akimotoite (magnesium metasilicate) in #148, Ga replacing Mg (Ga_Mg), 1 in 14 | DFT-PBEsol (remark: doubtful: the cell isn't fully relaxed) | energy of substitution: 4.83 eV